DFT results

| Compound | Case | Functional | Remark | Decrease in IR intensity per cell (single-line equivalent, matched by peak height) [km/mol] |
|---|---|---|---|---|
| SiO$_2$(101) (α-cristobalite) terminated by 2.4 OH and 2.4 trimethylsilyloxy groups per nm² | loss peak (mostly the symmetric C-H stretch of CH3 bonded to Si) in the infrared difference spectrum (after less before, reacting groups only, field normal to the surface, 20 cm-1 line width) of the step O-H* + HfCl4 → O-HfCl3* + HCl, computational cell 1.6 nm² in area | r²SCAN+rVV10 | not checked against measurements; one of several forms of this termination; the product may have lower forms | 1.3 |
| amorphous InGaZnO4 with 6.9 OH per nm² | loss peak (mostly the O-H stretch of OH bonded to two Zn) in the infrared difference spectrum (after less before, reacting groups only, field normal to the surface, 20 cm-1 line width) of the step O-H* + HfCl4 → O-HfCl3* + HCl, 1.2 nm² cell | r²SCAN+rVV10 | not checked against measurements; one small patch, and a learned potential made the glass; the product may have lower forms | 2.8 |
| β-Si$_3$N$_4$(0001) with surface densities of 6.0 nm⁻² for NH$_2$ and 6.0 nm⁻² for NH | loss peak (mostly the scissor of NH2 bonded to Si) in the infrared difference spectrum (after less before, reacting groups only, field normal to the surface, 20 cm-1 line width) of the step N-H* + Ru(EtCp)(dmpd) → N-Ru(EtCp)* + Hdmpd (dmpd = 2,4-dimethylpentadienyl), computational cell 1.5 nm² in area | r²SCAN+rVV10 | not checked against measurements; the product may have lower forms | 92 |